Computed values

gaseous InCl2(NHtBu), name: (tert-butylamido)dichloroindium
functional: G0W0@ωB97X-D3(BJ)//ωB97X-D3(BJ)
remark: not checked against measurements
binding energy of occupied level 8 counted down from the HOMO, degenerate levels counted once: 13.5 eV
binding energy of occupied level 9 counted down from the HOMO, degenerate levels counted once: 13.5 eV
binding energy of occupied level 10 counted down from the HOMO, degenerate levels counted once: 14.2 eV
binding energy of occupied level 11 counted down from the HOMO, degenerate levels counted once: 14.9 eV
binding energy of occupied level 12 counted down from the HOMO, degenerate levels counted once: 15.7 eV
binding energy of occupied level 13 counted down from the HOMO, degenerate levels counted once: 16.4 eV

gaseous InBr3(SMe2), name: tribromo(dimethyl sulfide)indium
functional: G0W0@ωB97X-D3(BJ)//ωB97X-D3(BJ)
remark: not checked against measurements
binding energy of occupied level 8 counted down from the HOMO, degenerate levels counted once: 14.4 eV
binding energy of occupied level 9 counted down from the HOMO, degenerate levels counted once: 15.6 eV
binding energy of occupied level 10 counted down from the HOMO, degenerate levels counted once: 16.0 eV
binding energy of occupied level 11 counted down from the HOMO, degenerate levels counted once: 16.7 eV
binding energy of occupied level 12 counted down from the HOMO, degenerate levels counted once: 21.0 eV
binding energy of occupied level 13 counted down from the HOMO, degenerate levels counted once: 23.1 eV